DFT results

HSE06 on r2SCAN geometries run on amorphous In-Ga-Zn oxide (In:Ga:Zn = 1:3:2), Ga atom (with a share of the trapped electrons; neighbours O at 1.87, 1.89 and 1.94 Å; nearest metal Ga at 2.48 Å; 1.52 Å from the defect) at an O vacancy holding one H (charge -1; as H on metal; the missing O was bonded to 1 In and 2 Ga; nearest metals Ga at 1.5 Å, Ga at 1.7 Å, In at 2.7 Å, Zn at 3.1 Å and In at 3.5 Å) (remark: such values missed their lab check; a learned potential made the glass; metals trap two of the electrons, and in HSE06 such forms are almost never as stable as charge +1) finished: gallium-71 quadrupolar coupling C_Q = 27.8 MHz, asymmetry parameter of the nuclear quadrupole interaction = 0.83
HSE06 on r2SCAN geometries run on amorphous indium gallium zinc oxide with an atomic ratio of In:Ga:Zn = 3:2:1, Ga atom (bonded to 4 O at 1.81 to 1.88 Å) (the higher in coupling of 2 such), defect-free, quenched sample 2 (remark: such values missed their lab check; a learned potential made the glass) finished: gallium-71 quadrupolar coupling C_Q = 29.0 MHz
LAK on r2SCAN geometries run on amorphous gallium zinc oxide with an atomic Ga:Zn ratio of 5:1, Ga atom (bonded to 4 O at 1.80 to 1.89 Å), defect-free, quenched sample 1 (remark: such values missed their lab check; a learned potential made the glass) finished: gallium-71 quadrupolar coupling C_Q = 9.3 MHz
HSE06 on r2SCAN geometries run on underdense amorphous InGaZnO4 of density 4.75 g/cm³, Ga atom (bonded to 4 O at 1.78 to 1.86 Å), defect-free, quenched sample 1 (remark: such values missed their lab check; a learned potential made the glass; the sign means little, as η is near 1) finished: gallium-71 quadrupolar coupling C_Q = -14.0 MHz
DFT (r2SCAN) run on amorphous indium gallium zinc oxide with an atomic ratio of In:Ga:Zn = 2:3:1, Ga atom (bonded to 6 O at 1.90 to 2.12 Å), defect-free, quenched sample 2 (remark: such values missed their lab check; a learned potential made the glass) finished: gallium-71 quadrupolar coupling C_Q = 10.3 MHz, asymmetry parameter of the nuclear quadrupole interaction = 0.78
LAK on r2SCAN geometries run on amorphous In-Ga-Zn oxide (In:Ga:Zn = 1:3:6), Ga atom (bonded to 6 O at 1.91 to 2.10 Å), defect-free, quenched sample 3 (remark: such values missed their lab check; a learned potential made the glass) finished: gallium-71 quadrupolar coupling C_Q = 6.9 MHz
LAK on r2SCAN geometries run on amorphous indium gallium oxide with an atomic In:Ga ratio of 1:1, Ga atom (bonded to 4 O; 2.46 Å from the defect) at interstitial H (charge -1; as a hydroxyl; nearest metals Ga at 2.4 Å, Ga at 2.5 Å, Ga at 2.5 Å, Ga at 2.8 Å and In at 2.9 Å) (remark: such values missed their lab check; a learned potential made the glass; it may ionize in a larger cell; metals trap two of the electrons, and in HSE06 such forms are almost never as stable as charge +1; includes a lasting rearrangement of the glass) finished: gallium-71 quadrupolar coupling C_Q = 16.7 MHz
LAK on r2SCAN geometries run on amorphous In-Ga-Zn oxide (In:Ga:Zn = 2:2:1), Ga atom (bonded to 5 O at 1.84 to 2.08 Å), defect-free, quenched sample 4 (remark: such values missed their lab check; a learned potential made the glass) finished: gallium-71 quadrupolar coupling C_Q = -13.0 MHz
HSE06 on r2SCAN geometries run on amorphous In-Ga-Zn oxide (In:Ga:Zn = 2:1:1), Ga atom (bonded to 4 O; 3.50 Å from the defect) at an O vacancy holding one H (charge +1; as H on metal; the missing O was bonded to 2 In and 1 Ga; nearest metals In at 2.1 Å, In at 2.4 Å, Zn at 2.6 Å, Ga at 2.7 Å and Zn at 3.1 Å) (remark: such values missed their lab check; a learned potential made the glass) finished: gallium-71 quadrupolar coupling C_Q = -20.8 MHz
DFT (r2SCAN) run on amorphous indium gallium zinc oxide with an atomic ratio of In:Ga:Zn = 1:1:4, Ga atom (bonded to 4 O; 3.14 Å from the defect) at an O vacancy (charge 0; the missing O was bonded to 2 Ga and 1 Zn; nearest metals Ga at 1.4 Å, Ga at 1.6 Å, Zn at 1.7 Å, Ga at 3.1 Å and Ga at 3.5 Å) (remark: such values missed their lab check; a learned potential made the glass) finished: gallium-71 quadrupolar coupling C_Q = 7.5 MHz, asymmetry parameter of the nuclear quadrupole interaction = 0.59
DFT (r2SCAN) run on amorphous indium gallium zinc oxide with an atomic ratio of In:Ga:Zn = 4:1:1, Ga atom (bonded to 5 O; 3.35 Å from the defect) at interstitial H (charge -1; as H on metal; nearest metals In at 1.8 Å, Zn at 2.1 Å, In at 2.6 Å, Zn at 2.8 Å and In at 3.0 Å) (remark: such values missed their lab check; a learned potential made the glass; usually not the lowest form at this charge) finished: gallium-71 quadrupolar coupling C_Q = 23.3 MHz, asymmetry parameter of the nuclear quadrupole interaction = 0.61
LAK on r2SCAN geometries run on amorphous Ga2O3, Ga atom (bonded to 4 O at 1.77 to 1.87 Å), defect-free, quenched sample 4 (remark: such values missed their lab check; a learned potential made the glass) finished: gallium-71 quadrupolar coupling C_Q = -25.4 MHz
HSE06 on r2SCAN geometries run on amorphous indium gallium zinc oxide with an atomic ratio of In:Ga:Zn = 3:1:2, Ga atom (bonded to 5 O; 2.38 Å from the defect) at an O vacancy (charge 0; the missing O was bonded to 2 In and 1 Ga; nearest metals In at 1.7 Å, In at 2.3 Å, Ga at 2.4 Å, Ga at 3.1 Å and Zn at 3.5 Å) (remark: such values missed their lab check; a learned potential made the glass; it may ionize in a larger cell) finished: gallium-71 quadrupolar coupling C_Q = 20.9 MHz
DFT (r2SCAN) run on amorphous indium gallium zinc oxide with an atomic ratio of In:Ga:Zn = 1:4:1, Ga atom (bonded to 4 O; 3.74 Å from the defect) at interstitial H (charge +1; as a hydroxyl; nearest metals In at 2.5 Å, In at 2.7 Å, Ga at 3.0 Å, In at 3.2 Å and In at 3.3 Å) (remark: such values missed their lab check; a learned potential made the glass) finished: gallium-71 quadrupolar coupling C_Q = 24.8 MHz, asymmetry parameter of the nuclear quadrupole interaction = 0.45
HSE06 on r2SCAN geometries run on amorphous Ga-Zn oxide (Ga:Zn = 1:1), Ga atom (neighbours O at 1.81, 1.83, 1.86 and 1.98 Å; nearest metal Zn at 2.98 Å; 2.7 Å from the defect) at interstitial H (charge +1; as a hydroxyl; nearest metals Zn at 2.4 Å, Zn at 2.4 Å, Zn at 2.5 Å, Ga at 2.6 Å and Ga at 2.7 Å) (remark: such values missed their lab check; a learned potential made the glass; includes a lasting rearrangement of the glass) finished: gallium-71 quadrupolar coupling C_Q = 25.9 MHz, asymmetry parameter of the nuclear quadrupole interaction = 0.74